Within MACE-MPA-0 (machine-learned potential), KLaSn2O6 (I-42m) is found to have an average volume per atom of 13.6 Å³/atom.

Within PET-MAD-S 1.6 (machine-learned potential), GaIn$_{2}$Sb$_{2}$As (No. 8) is found to have an average volume per atom of 30.6 Å³/atom.

Within PBE+D3(BJ), As$_{2}$SeTe$_{2}$ (No. 166) is found to have an average volume per atom of 25.5 Å³/atom.

NbTaCN (No. 8) (+1.2% uniaxial deformation along [100]) was studied in optB88-vdW, where its average volume per atom equals 11.4 Å³/atom.